- BaIrIn2 (Cmcm), P = 1 GPa: GGA-PBEsol theoretical bandgap energy 0.0 eV
- ZrTiMn2Co2 (C2221): PBEsol+DMFT maximum dynamically screened moment of a d shell in the paramagnetic state 0.991 μ_B, maximum instantaneous local moment of a d shell 2.236 μ_B, quasi-particle mass in units of the bare band mass 1.788